Calculated properties

C–O bond scission of adsorbed CO to C* and O* on Ru(10$\bar{1}$1)
functional: RPBE//rev-vdW-DF2
remark: not checked against measurements
reaction energy (each species adsorbed separately): -0.52 eV

CCC(C)O* dissociation into CCO* and C2* on Mo(321)
functional: r²SCAN+rVV10//rev-vdW-DF2
remark: not checked against measurements
reaction energy (each species adsorbed separately): -0.58 eV

dissociation of Ir(cyclo[C(CH$_2$)CHCHCHCH])(CHD)* into Ir(CHD)* and cyclo[C(CH$_2$)CHCHCHCH]* on the Ir(211) surface, chd: 1,3-cyclohexadiene
functional: optB88-vdW//rev-vdW-DF2
remark: this method puts whole depositions too far uphill; a pose with a barely broken bond is lower
reaction energy (each species adsorbed separately): -0.82 eV

a-SiO$_2$ (4.1 OH/nm²), reaction O-H* + Si(nBu)(OH)3 → O-Si(nBu)(OH)2* + H2O (Si(nBu)(OH)3 = butyltrihydroxysilane), A = 1.45 nm² per cell
functional: rev-vdW-DF2//r²SCAN+rVV10
remark: not checked against measurements; one patch of a glass that a learned potential made; the slab has a lower form
reaction energy (from the separated reactants to the adsorbed products): -1.39 eV
reaction energy (from the separated reactants to the separated products): -0.80 eV
reaction energy (from the separated reactants to the separated products, with the surface annealed): -0.98 eV
desorption energy of the gaseous product: 0.59 eV

cyclo[C(CH$_2$CH$_3$)(SiCl)CHCHCHCH](ad) → C2H5C5H4(ad) + SiCl(ad) step on the mixed Ru/Si termination of CsCl-type RuSi(110)
functional: RPBE//rev-vdW-DF2
remark: not checked against measurements
reaction energy (each species adsorbed separately): 0.13 eV

Al(CH$_3$)$_3$F* + TiF$_3$* → Al(CH$_3$)$_2$F* + Ti(CH$_3$)F$_3$* step on the (110) surface of Al$_3$Ti with Al termination
functional: optB88-vdW//rev-vdW-DF2
remark: this method puts whole depositions too far uphill
reaction energy (each species adsorbed separately): -0.89 eV

Al(N(CH$_3$)$_2$)2Br(ad) → Al(N(CH$_3$)$_2$)2(ad) + Br(ad) on Al$_3$Ta(110) (Al-terminated)
functional: r²SCAN+rVV10//rev-vdW-DF2
remark: this method puts whole depositions too far uphill
reaction energy (each species adsorbed separately): 0.66 eV

reaction Al(N(CH3)2)* → Al* + N(CH3)2* on Al-terminated γ-TiAl(110)
functional: optB88-vdW//rev-vdW-DF2
remark: this method puts whole depositions too far uphill
reaction energy (each species adsorbed separately): 0.43 eV

Si$_{28}$B$_6$P$_4$O$_{75}$ glass (a borophosphosilicate with Si, B and P in the atomic proportions 14:3:2), reaction P-O + H2O → P-OH + H-O of one molecule with one P-O bond, for one 1.56 Å bond taken as typical, with O (linking 1 P and 1 Si at 151°) displaced from the attacked P (4-fold coordinated by O)
functional: r²SCAN+rVV10
remark: this method missed its lab check on reaction energies; the glass is a bond-switching model
reaction energy (from the free gas and the empty glass, negative if favourable): -0.57 eV

loss of a C atom from CCC* to give C2* + C* on an Al-terminated θ-CuAl$_2$(001) slab
functional: optB88-vdW//rev-vdW-DF2
remark: not checked against measurements; the surface itself rearranges
reaction energy (each species adsorbed separately): 0.09 eV

reaction Ta(N(CH3)2)5* → Ta(N(CH3)2)4* + N(CH3)2* on N-terminated ε-TaN(10-11)
functional: RPBE//rev-vdW-DF2
remark: this method puts whole depositions too far uphill
reaction energy (each species adsorbed separately): -2.86 eV

the reaction Si2Cl6* → SiCl2SiCl3* + Cl* on Ni/Si-terminated NiSi(111)
functional: r²SCAN+rVV10//rev-vdW-DF2
remark: not checked against measurements
reaction energy (each species adsorbed separately): -1.75 eV